Task: estimate the RPBE on rescaled r2SCAN geometries result for TaN [No. 187].
Answer: formation energy -0.95 eV/atom
Measurements on TaN (hexagonal) find a formation enthalpy of -1.3 eV/atom (298 K).

Task: estimate the RPBE//rev-vdW-DF2 result for CoI2 [No. 12] (remark: not checked against measurements; open d shells are described poorly without a U).
Answer: formation energy (from solid Co and I₂ gas) 0.02 eV/atom

Q: What does optB88-vdW//rev-vdW-DF2 give for cubic Hf3N4 (remark: not checked against measurements)?
A: The formation energy is -1.75 eV/atom.

Q: What does optB88-vdW//rev-vdW-DF2 give for Co3C [Pnma] (remark: not checked against measurements)?
A: The formation energy is 0.13 eV/atom.
Experiment gives Co3C (Pnma) a formation enthalpy of 3.95 kcal/mol (298 K).